Simulation summary

formula	symmetry	functional	me* [m_0]
In3Ga3As4P2	P3m1	DFT-r2SCAN	0.05